Computed values

With DFT (LDA), we obtain for Ca$_{3}$GaN in Pm$\bar{3}$m, #221 (remark: without LO-TO splitting) an ω$_{max}$(Γ) of 320 1/cm.
With PET-MAD-S 1.6 (machine-learned potential), we obtain for KSbF$_{6}$ in Fm$\bar{3}$m, #225 (remark: without LO-TO splitting) an ω$_{max}$(Γ) of 644 1/cm.
Calculations on TaNi in P4/mmm with PET-OMat-S (machine-learned potential) (remark: without LO-TO splitting) yield an ω$_{max}$(Γ) of 208 1/cm.
With PET-MAD-S 1.6 (machine-learned potential), we obtain for CdInAlO$_{4}$ in Imma, #74 (remark: without LO-TO splitting) an ω$_{max}$(Γ) of 672 1/cm.
With DFT-PBEsol, we obtain for InGa$_{3}$Al$_{4}$As$_{8}$ in R3m, #160 (lattice fixed to that of InGa$_{3}$Al$_{4}$P$_{8}$) (remark: without LO-TO splitting) an ω$_{max}$(Γ) of 426 1/cm.
Calculations on K2AgSb in Cmcm (-2.25% uniaxial strain along [100], other dimensions held) with DFT-r2SCAN (remark: without LO-TO splitting) yield an ω$_{max}$(Γ) of 192 1/cm.
Calculations on TiAgNiAl in F$\bar{4}$3m, #216 with MACE-MPA-0 (machine-learned potential) (remark: without LO-TO splitting) yield an ω$_{max}$(Γ) of 257 1/cm.
With DFT-PBEsol, we obtain for Hf$_{3}$ZrCN$_{3}$ in Pmmm, #47 (remark: without LO-TO splitting) an ω$_{max}$(Γ) of 612 1/cm.
Calculations on MgSnSeO$_{6}$ in P312, #149 with r2SCAN+D3(BJ) (remark: without LO-TO splitting) yield an ω$_{max}$(Γ) of 680 1/cm.
With DFT-r2SCAN, we obtain for NbAgNi$_{4}$ in F$\bar{4}$3m, #216 (remark: without LO-TO splitting) an ω$_{max}$(Γ) of 400 1/cm.
Calculations on HfCoZn in Cmcm, #63 (ε_[100] = +1.5%, uniaxial) with DFT-r2SCAN (remark: without LO-TO splitting) yield an ω$_{max}$(Γ) of 263 1/cm.
With DFT-PBEsol, we obtain for CdBi2HfO6 in R3 (remark: without LO-TO splitting) an ω$_{max}$(Γ) of 639 1/cm.
With r2SCAN+D3(BJ)-ATM, we obtain for FrRb$_{2}$TaO$_{4}$ in I$\bar{4}$2m, #121 (remark: without LO-TO splitting) an ω$_{max}$(Γ) of 834 1/cm.
Calculations on TaTiMo$_{2}$P$_{4}$ in Amm2, #38 with DFT-PBEsol (remark: without LO-TO splitting) yield an ω$_{max}$(Γ) of 429 1/cm.
With DFT-r2SCAN, we obtain for MgAl$_{2}$GeN$_{4}$ in I$\bar{4}$2m, #121 (remark: without LO-TO splitting) an ω$_{max}$(Γ) of 735 1/cm.
Calculations on InAl2NAs2 in P3m1 with DFT-PBEsol (remark: without LO-TO splitting) yield an ω$_{max}$(Γ) of 672 1/cm.
Calculations on Zr$_{2}$MoCu in Fm$\bar{3}$m, #225 with PET-OMAD-S (machine-learned potential) (remark: without LO-TO splitting) yield an ω$_{max}$(Γ) of 202 1/cm.
With DFT-PBEsol, we obtain for NbVC in Cmmm, #65 (remark: without LO-TO splitting) an ω$_{max}$(Γ) of 722 1/cm.
With PET-OMAD-S (machine-learned potential), we obtain for Ba$_{2}$SrMg$_{2}$Bi$_{4}$ in C2/m, #12 (remark: without LO-TO splitting) an ω$_{max}$(Γ) of 215 1/cm.
Calculations on Na2AgNbO4 in I-42m with DFT-HSE06 (remark: without LO-TO splitting) yield an ω$_{max}$(Γ) of 832 1/cm.
Calculations on NbWRu6Si4 in I4/mmm (-1% uniaxial strain along [001]) with DFT-PBEsol (remark: without LO-TO splitting) yield an ω$_{max}$(Γ) of 423 1/cm.
Calculations on Pb$_{5}$S$_{4}$Te in R$\bar{3}$m, #166 (+2% isotropic strain within the (11$\bar{2}$0) plane) with DFT-r2SCAN (remark: without LO-TO splitting) yield an ω$_{max}$(Γ) of 225 1/cm.
With PET-MAD-S 1.6 (machine-learned potential), we obtain for K$_{2}$NaLiTe$_{2}$ in P$\bar{4}$m2, #115 (remark: without LO-TO splitting) an ω$_{max}$(Γ) of 263 1/cm.
With DFT-HSE06, we obtain for GePb2Te3 in P-3m1 (remark: without LO-TO splitting) an ω$_{max}$(Γ) of 142 1/cm.